Calculated properties

- Ca2MoO5 (C2), (100) surface, 8.6 Å film: GGA-PBEsol electron affinity 2.68 eV